Calculated properties

Compound, Space group, Method, Result
InGa2Al3As4Sb2, Cm, r2SCAN, mean Sb–neighbor distance (4 nearest neighbors) 2.642 Å
BeZnSi2SbP3, P1, PBEsol, mean Sb–neighbor distance (4 nearest neighbors) 2.499 Å
InGaAl2Sb4, Cm, r2SCAN, mean Sb–neighbor distance (4 nearest neighbors) 2.711 Å
Ca2Cu2SbAs, Imma, r2SCAN, mean Sb–neighbor distance (4 nearest neighbors) 2.740 Å
CdIn2GeSb2As2, Fmm2, PBEsol, mean Sb–neighbor distance (4 nearest neighbors) 2.745 Å
Ga2SbAs, Cm, r2SCAN, mean Sb–neighbor distance (4 nearest neighbors) 2.652 Å; mean As–neighbor distance (4 nearest neighbors) 2.524 Å
Ga7N3Sb3As, P1, HSE06, mean Sb–neighbor distance (4 nearest neighbors) 2.604 Å
In4NSb2As, Cm, r2SCAN, mean Sb–neighbor distance (4 nearest neighbors) 2.819 Å